BaZn₃V₂O₈(OH)₂ (R3̄m, #166), vanadium antisite on the Zn site; r2SCAN with HSE06 band edges (remark: By its imaginary polar vibration the perfect crystal would distort at 0 K, and these numbers are for the undistorted form); zero phonon line (electron capture at charge +2) 2.60 eV; relaxation energy (electron capture at charge +2) 1.25 eV; mean phonon energy (electron capture at charge +2) 84 meV; classical barrier to nonradiative capture (electron capture at charge +2) 0.37 eV; emission peak if radiative (electron capture at charge +2) 1.36 eV; emission width at 300 K (electron capture at charge +2) 0.79 eV
zinc-blende GaAs (F4̄3m, #216), vacancy-B pair (V_As–B_Ga); r2SCAN meta-GGA (remark: B_Ga–v_As can rearrange into a lower defect); metastable transition level above valence band (+3/+2) 0.05 eV; metastable transition level above valence band (+1/0) 0.71 eV